Calculated properties

r²SCAN gives monoclinic Au5Ta in P2/m, no. 10 a density of states N(E) averaged over approximately EF ± 0.4 eV of 0.590 states/eV per atom and a highest Γ-point phonon frequency of the simulation cell of 152.3 cm-1.
HSE gives CaRh3SnGe in P-6m2 (remark: doubtful) a density of states N(E) averaged over approximately EF ± 0.4 eV of 0.323 states/eV per atom.
HSE predicts that Sn2STe3 in P-3m1 (on the lattice of Mo2STe3) has a density of states N(E) averaged over approximately EF ± 0.4 eV of 0.506 states/eV per atom.
DFT-LDA predicts that tetragonal ordered Ti3ZnAl0.5In1.5 in I4mm, no. 107 has a density of states N(E) averaged over approximately EF ± 0.4 eV of 0.932 states/eV per atom.
GGA-PBEsol gives monoclinic CdTi5 in P2/m, no. 10 a density of states N(E) averaged over approximately EF ± 0.4 eV of 1.357 states/eV per atom and a highest Γ-point phonon frequency of the simulation cell of 263.4 cm-1.
DFT-LDA gives monoclinic ordered SnS1.5Te0.25Se0.25 in Pm, no. 6 a density of states N(E) averaged over approximately EF ± 0.4 eV of 0.111 states/eV per atom.
GGA-PBEsol gives monoclinic La6Te4SO in C2/m, no. 12 (8 GPa) a density of states N(E) averaged over approximately EF ± 0.4 eV of 0.521 states/eV per atom.
mBEEF gives tetragonal SnGaMn in I4mm, no. 107 (+1.5% isotropic strain within the (001) plane) a density of states N(E) averaged over approximately EF ± 0.4 eV of 0.559 states/eV per atom and a maximum spin magnetic moment on a single atom of 3.897 μ_B.
HSE predicts that monoclinic ordered Hf0.5Zr0.5V5 in C2/m, no. 12 has a density of states N(E) averaged over approximately EF ± 0.4 eV of 1.117 states/eV per atom.
r²SCAN gives tetragonal ordered CoNiAs0.25P0.75 in I4mm, no. 107 (remark: doubtful: the average over energy may be far from the value at the Fermi level itself, and can even change the other way) a density of states N(E) averaged over approximately EF ± 0.4 eV of 0.356 states/eV per atom.
r²SCAN+SOC gives TiSb2Rh9 in P-3m1 (on the lattice of TiV2Rh9) a density of states N(E) averaged over approximately EF ± 0.4 eV of 0.594 states/eV per atom.
optB86b-vdW gives tetragonal Rh2MgCaN2 in P4/mmm, no. 123 a density of states N(E) averaged over approximately EF ± 0.4 eV of 0.505 states/eV per atom.
PBEsol+SOC gives orthorhombic Pt4FeMnTi2 in Cmmm, no. 65 a density of states N(E) averaged over approximately EF ± 0.4 eV of 0.767 states/eV per atom, a maximum spin magnetic moment on a single atom of 3.286 μ_B and a magnitude of the largest atomic orbital magnetic moment of 0.063 μ_B.
r²SCAN predicts that tetragonal Ga6PtNiCo4 in I4/mmm, no. 139 has a density of states N(E) averaged over approximately EF ± 0.4 eV of 0.381 states/eV per atom and a highest Γ-point phonon frequency of the simulation cell of 287.3 cm-1.
GGA-PBEsol predicts that tetragonal Ni2TiCoN in P4/mmm, no. 123 (with the lattice vectors of CoPtNi2N) (remark: doubtful) has a density of states N(E) averaged over approximately EF ± 0.4 eV of 1.232 states/eV per atom, a spin polarisation of the electronic states near the Fermi level of -21.40 %, a highest Γ-point phonon frequency of the simulation cell of 701.0 cm-1 and a maximum spin magnetic moment on a single atom of 0.801 μ_B.
r²SCAN+rVV10 gives Mg9InSi2 in P4/mmm a density of states N(E) averaged over approximately EF ± 0.4 eV of 0.340 states/eV per atom.